Calculated properties

beta-As₂Te₃ (R3̄m), scheme: MBD, parts: layers by HSE06+TS → exfoliation energy in HSE06+TS 17.2 meV/Å²
Pb₂TeI₂ (R3̄m), scheme: MBD-FI, parts: layers by HSE06+TS (on r2SCAN+rVV10's structures) → exfoliation energy in HSE06+TS 11.3 meV/Å²
2H-WS2 (P63/mmc), scheme: MBD-FI, parts: layers by HSE06+TS → exfoliation energy in HSE06+TS 34.5 meV/Å²